First-principles data

Crystal & Symmetry & Case & Theory & Remark & Result \\
\hline
Si5C4Ge & Imm2 & B substituting for C (site 1 of 2), 12.5% B & TPSS & - & N(E) within ~0.4 eV of E$_{F}$ 0.044 states/eV per atom \\
Ti$_{5}$Si$_{3}$C & P6$_{3}$/mcm & neutral carbon on the silicon site (C$_{Si}$), 36-atom host supercell & AM05 & - & N(E) within ~0.4 eV of E$_{F}$ 0.542 states/eV per atom \\
MoN & P63/mmc & O substituting for N, 25% O & DFT (LDA) & - & N(E) within ~0.4 eV of E$_{F}$ 0.596 states/eV per atom \\
hexagonal close-packed zirconium & - & (11$\bar{2}$0) surface, 8.0 Å thick & PBEsol+SOC & - & N(E) within ~0.4 eV of E$_{F}$ 1.454 states/eV per atom \\
La$_{3}$Si$_{3}$Sb & P$\bar{6}$m2 & - & DFT-PBE & - & N(E) within ~0.4 eV of E$_{F}$ 0.452 states/eV per atom \\
Al$_{2}$PAs & P$\bar{3}$m1 & germanium substitutional on aluminum (Ge$_{Al}$) (site 2 of 5), site fraction 1/24 & DFT-PBE & - & N(E) within ~0.4 eV of E$_{F}$ 0.221 states/eV per atom \\
VRuCN & P3m1 & - & DFT-PBEsol & - & N(E) within ~0.4 eV of E$_{F}$ 0.541 states/eV per atom \\
Co2PtPdSi4 & Pm & Ni substituting for Co (next to 2 Co, 2 Pt and 6 Si), 1 in 8 & DFT-PBEsol & - & N(E) within ~0.4 eV of E$_{F}$ 0.274 states/eV per atom \\
Nb3Rh & Pm-3n & neutral Rh vacancy, 32-atom cell & DFT (LDA) & - & N(E) within ~0.4 eV of E$_{F}$ 1.005 states/eV per atom \\
Ti$_{3}$HfSi$_{4}$ & Pm & neutral missing silicon atom (v$_{Si}$) (site 4 of 4), 32-atom host supercell & optB88-vdW & - & N(E) within ~0.4 eV of E$_{F}$ 0.521 states/eV per atom \\
V$_{4}$ON$_{3}$ & Pm$\bar{3}$m & - & DFT (r2SCAN) & - & N(E) within ~0.4 eV of E$_{F}$ 0.877 states/eV per atom; G$_{VRH}$ 124.2 GPa; VRH Young's modulus 329.9 GPa; max. Γ phonon freq. (computed cell) 529.6 cm-1; excess enthalpy over a mechanical mixture of Fm$\bar{3}$m VO and Fm$\bar{3}$m VN -9.757 meV per atom; ν$_{H}$ 0.328 \\
LiInO & P4/mmm & cobalt substitutional on lithium (Co$_{Li}$), doped with 25% cobalt & DFT (LDA) & doubtful & N(E) within ~0.4 eV of E$_{F}$ 0.442 states/eV per atom; spin polarization ratio near the Fermi energy -53.39 % \\
TiHfS$_{2}$Se$_{2}$ & - & sheet & rev-vdW-DF2 & - & N(E) within ~0.4 eV of E$_{F}$ 0.154 states/eV per atom \\
BiCu & P6$_{3}$/mmc & antimony substitutional on bismuth (Sb$_{Bi}$), site fraction 1/16 & DFT-PBE & doubtful: the average over energy may be far from the value at the Fermi level itself, and can even change the other way & N(E) within ~0.4 eV of E$_{F}$ 0.404 states/eV per atom \\
Mo$_{4}$Nb$_{2}$Ti & Cm & - & DFT-PBEsol & - & N(E) within ~0.4 eV of E$_{F}$ 0.837 states/eV per atom \\
SnCu$_{3}$ & P6$_{3}$/mmc & lead substitutional on tin (Pb$_{Sn}$), doped with 25% lead & WC & - & N(E) within ~0.4 eV of E$_{F}$ 0.283 states/eV per atom \\
Hf$_{2}$CN & R$\bar{3}$m & zirconium substitutional on hafnium (Zr$_{Hf}$) (next to 6 C), -0.5% (0001) biaxial strain ({111} of the parent cubic lattice), 25% Zr-doped & DFT (LDA) & - & N(E) within ~0.4 eV of E$_{F}$ 0.244 states/eV per atom \\
Ag$_{8}$Sr$_{3}$BaAs$_{8}$ & I4/mmm & - & DFT (r2SCAN) & - & N(E) within ~0.4 eV of E$_{F}$ 0.314 states/eV per atom \\
Zr$_{4}$Si$_{5}$Ge$_{3}$ & Cm & - & DFT (r2SCAN) & - & N(E) within ~0.4 eV of E$_{F}$ 0.233 states/eV per atom \\
W$_{2}$Zr & I4$_{1}$/amd & -2.4% biaxial strain in the (001) plane & LAK & - & N(E) within ~0.4 eV of E$_{F}$ 0.413 states/eV per atom \\
Sc$_{2}$YN$_{3}$ & P$\bar{3}$m1 & germanium substitutional on nitrogen (Ge$_{N}$) (next to 3 Sc and 3 Y), site fraction 1/12 & TPSS & - & N(E) within ~0.4 eV of E$_{F}$ 0.179 states/eV per atom \\
Mo$_{4}$Se$_{3}$Te$_{5}$ & Pm & indium substitutional on molybdenum (In$_{Mo}$) (site 4 of 4), doped with 12.5% indium & DFT (LDA) & - & N(E) within ~0.4 eV of E$_{F}$ 0.400 states/eV per atom \\
Ru$_{3}$Sb & Pm$\bar{3}$m & - & DFT (r2SCAN) & - & N(E) within ~0.4 eV of E$_{F}$ 1.525 states/eV per atom \\
Al$_{2}$AgCo & P4/mmm & copper substitutional on silver (Cu$_{Ag}$), 1 in every 8, with -3% equibiaxial strain parallel to (001) in the ordered crystal's frame & AM05 & - & N(E) within ~0.4 eV of E$_{F}$ 0.450 states/eV per atom; total spin moment m$_{s}$ of the cell 0.000 Bohr magnetons; maximum local spin moment 0.001 Bohr magnetons \\
TaHfC$_{2}$ & R$\bar{3}$m & zirconium substitutional on hafnium (Zr$_{Hf}$), site fraction 1/7 & DFT (LDA) & - & N(E) within ~0.4 eV of E$_{F}$ 0.267 states/eV per atom \\
V$_{2}$Ti$_{3}$Si$_{3}$ & P6$_{3}$/mcm & tungsten substitutional on vanadium (W$_{V}$), site fraction 1/8 & DFT-PBE & - & N(E) within ~0.4 eV of E$_{F}$ 0.685 states/eV per atom \\
Cd$_{6}$S$_{5}$Se & P$\bar{3}$m1 & arsenic substitutional on sulfur (As$_{S}$) (site 2 of 3), site fraction 1/15 & DFT-PBEsol & doubtful & N(E) within ~0.4 eV of E$_{F}$ 0.196 states/eV per atom \\
BiInAg$_{2}$Li$_{4}$ & R3m & neutral missing silver atom (v$_{Ag}$) (next to 1 Bi, 3 In and 10 Li), 32-atom host supercell & DFT (r2SCAN) & - & N(E) within ~0.4 eV of E$_{F}$ 0.254 states/eV per atom \\
InAl4 & I4/mmm & - & DFT (r2SCAN) & doubtful: the k-mesh, or the interpolation on it, may be too coarse & N(E) within ~0.4 eV of E$_{F}$ 0.412 states/eV per atom \\
Al$_{6}$YLa & P$\bar{6}$m2 & neutral missing lanthanum atom (v$_{La}$), 48-atom host supercell & DFT-PBE & - & N(E) within ~0.4 eV of E$_{F}$ 0.380 states/eV per atom \\
zirconium monosulfide & P4/nmm & - & DFT (LDA) & - & N(E) within ~0.4 eV of E$_{F}$ 0.579 states/eV per atom \\
Co$_{3}$Ti$_{3}$SiGe$_{2}$ & P$\bar{6}$ & - & AM05 & - & N(E) within ~0.4 eV of E$_{F}$ 0.752 states/eV per atom \\